Computed values

AgAu2PSe4 (I-42m) by PBEsol → V/N 24.0 Å^3/atom
SrGaTaO5 (C2/c), -0.75% uniaxial strain along [010] by r2SCAN → electron effective mass m* 0.74 mₑ
ZrNb3MoN5 (Imm2) by PBEsol → V/N 10.7 Å^3/atom
TaNb2Cr4Mo (Pmmm) by LAK → electronic DOS in a window of about ±0.2 eV centered on the Fermi energy 0.630 states/eV per atom
Li5SbO4 (C2/m) by r2SCAN → theoretical energy gap 0.00 eV
C5H11NO2 (P21/c) by rVV10 → lowest optical phonon frequency at Γ (imaginary shown as negative) 20.69 cm-1
hcp Ta (P63/mmc) by PBEsol → electronic DOS in a window of about ±0.2 eV centered on the Fermi energy 1.236 states/eV per atom, average v_F 5.178 10⁵ m/s
Ca3W2O7 (I4/mmm) by r2SCAN → V/N 12.7 Å^3/atom